Calculated properties

amorphous HfO<sub>2</sub> surface bearing 6.7 OH groups per nm², reaction [C2H3O2]* + Hf(MeCp)2Me2 → Me* + [C2H3O2]Hf(MeCp)2Me* (Hf(MeCp)2Me2 = dimethylbis(methylcyclopentadienyl)hafnium) at a full inhibitor layer of acetic acid (bound by AcOH + OH* → C2H3O2* + H2O; 6.7 per nm²), less one molecule per cell,, 1.19 nm² cell, gas at 10 Pa; transition-state theory on rev-vdW-DF2//r2SCAN+rVV10 (remark: not checked against measurements; one patch of a glass that a learned potential made; the product can fall back, so it assumes a further step that takes 1 s; with estimated vibrations); log10 of the net rate per site in s⁻¹, ignoring competing reactions (150 °C): -23.7; log10 of the net rate per site in s⁻¹, ignoring competing reactions (250 °C): -22.1; log10 of the net rate per site in s⁻¹, ignoring competing reactions (350 °C): -21.0